Task: estimate the ωB97M-V//ωB97X-D3(BJ) result for the gas-phase conversion of Nb(NH2)2Cl3 to Nb(NH2)3Cl2 via protonolysis by NH3 with release of HCl.
Answer: Eckart κ(T) for the highest transition state at T = 100 °C 1, Eckart κ(T) for the highest transition state at T = 200 °C 1, Eckart κ(T) for the highest transition state at T = 300 °C 1 and Eckart κ(T) for the highest transition state at T = 400 °C 1

Task: estimate the ωB97M-V//ωB97X-D3(BJ) result for the gas-phase protolysis MoO2I2 + H2O2 → MoO2(OOH)I + HI.
Answer: Eckart κ(T) for the highest transition state at T = 100 °C 1.6, Eckart κ(T) for the highest transition state at T = 200 °C 1.3, Eckart κ(T) for the highest transition state at T = 300 °C 1.2 and Eckart κ(T) for the highest transition state at T = 400 °C 1.2

Q: What does ωB97M-V//ωB97X-D3(BJ) give for the bimolecular gas-phase insertion step SiF2 + HfF4 → Hf(SiF3)F3?
A: The Eckart κ(T) for the highest transition state at T = 100 °C is 1, the Eckart κ(T) for the highest transition state at T = 200 °C is 1, the Eckart κ(T) for the highest transition state at T = 300 °C is 1 and the Eckart κ(T) for the highest transition state at T = 400 °C is 1.

Task: estimate the ωB97M-V//ωB97X-D3(BJ) result for the gas-phase ligand exchange SiH(CH3)3 + Si(CH3)3(N(CH3)2) → SiH(CH3)2(N(CH3)2) + Si(CH3)4.
Answer: Eckart κ(T) for the highest transition state at T = 100 °C 1, Eckart κ(T) for the highest transition state at T = 200 °C 1, Eckart κ(T) for the highest transition state at T = 300 °C 1 and Eckart κ(T) for the highest transition state at T = 400 °C 1